Cs2PtBi2 (space group No. 63), on the lattice of Cs2PtSb2; PBEsol; B0 18 GPa
IrCo6Ni5 (space group Cmmm), +3% uniaxial strain along [001]; HSE06; calculated bandgap 0.00 eV
Ta2Ir (space group No. 139); HSE06 (remark: doubtful: it includes the strain energy of another functional's geometry); ΔHf -0.47 eV per atom
Ba3Be3As2PH3 (space group No. 146), +2.4% biaxial strain in the (10-10) plane, other dimensions held; r2SCAN (remark: doubtful); conduction-band effective mass 0.76 mₑ